Computed values

Mg₂Cd₃SSe₄ (Cm), Va_Se× (site 2 of 4), 30-atom simulation cell by hybrid DFT (HSE06) → calculated widest gap near the Fermi level 2.239 eV, calculated gap between filled and empty levels 2.239 eV
WIr(110) surface (P4/mmm), 5.8-Å-thick slab by DFT (r2SCAN) → surface energy 3.73 J/m2
La₂Mn₅B₄ (Fmmm) by DFT (r2SCAN) → volume 13.7 Å³/atom
Mg5Ga2 (C2/c), (001) surface, 11.3 Å film by DFT (PBEsol) → mean distance to the nearest neighbour 2.788 Å, distance between the film's outermost nuclei 9.744 Å, shortest distance between two atoms 2.721 Å